The (Hf_Al–Mg_Al) defect complex in wurtzite AlN [P63mc, #186] (charge +1, spin 1/2, about Cs symmetry, nucleus: Al with 4 N at 1.87 to 1.91 Å, 1.91 Å from the atom with the most spin) was studied in DD-PBE0 on HSE06 geometries (remark: the isotropic part lacks core polarization), where its isotropic component of the aluminum-27 hyperfine interaction equals -26.9 MHz and its ²⁷Al dipolar hyperfine coupling b (A_∥ = a_iso + 2b) equals 1.06 MHz.

Within DD-PBE0 on HSE06 geometries, the (Si_Al–Y_Al) defect complex in sapphire (Al2O3) (charge 0, spin 1/2, about C3 symmetry, nucleus: Al with 6 O at 1.83 to 2.01 Å, 3.39 Å from the atom with the most spin, mean of 3 alike) (remark: this charge is never the stable one; the isotropic part lacks core polarization) is found to have an isotropic component of the aluminum-27 hyperfine interaction of 5.99 MHz and a ²⁷Al dipolar hyperfine coupling b (A_∥ = a_iso + 2b) of 0.61 MHz.